- clean m-ZrO2(-111), Si atom (bonded to 2 H and I, and to O of the surface) of intact adsorbed SiH2I2, areal coverage of 0.75 per square nanometer: r2SCAN+rVV10 (remark: partly dissociated, with a bond stretched by over 18%; at best metastable, as a reacted form is lower) bond length Si-H 1.47 Å, bond length Si-I 2.55 Å, bond length Si-O (to the surface) 1.66 Å, height above the adsorbate-free surface's top heavy atom 1.5 Å